First-principles data

Calculations on a surface Al atom (bonded to 5 O, and to F of the adsorbate; 3.5 Å below the adsorbate-free surface's top heavy atom) beside reacted XeF2 (split into Xe (with no bond to the surface) and 2 × F (on Al)) on amorphous Al2O3 with 7.2 OH per nm² (coverage 0.90 per nm²) with r2SCAN+rVV10 (remark: one small patch, and a learned potential made the glass; the surface is metastable, as it has a lower form; other products may be lower) yield a shortest Al–O bond of 1.78 Å, a longest Al–O bond length of 1.99 Å and a d(Al–F_ads) of 2.12 Å.